DFT results

At the HSE06 ΔSCF on r2SCAN+rVV10 geometries level, a C atom (in C6H10; bonded to 2 C, and to C of the surface) of reacted 3-hexyne (turned into C7H13 (with CH3 from the slab, on Si)) on (101) face of alpha-cristobalite SiO$_2$ with 2.4 O-bound trimethylsilyl groups and 2.4 OH groups per square nanometre (coverage 0.61 per nm²) (remark: its lab check passed, but had no case like this; one of several forms of this termination; other products may be lower) shows a core-level C 1s binding energy (from the vacuum level of the adsorbate-free surface, calibrated to one measured line) of 289.15 eV.